Simulation summary

Within HSE06, neutral C$_{\mathrm{i}}$ in orthorhombic IrRhSr$_{6}$ [Amm2, #38] (24-atom cell, from the pure elements) (remark: doubtful: it includes the strain energy of another functional's geometry) is found to have a formation energy E$_{f}$ of 0.97 eV.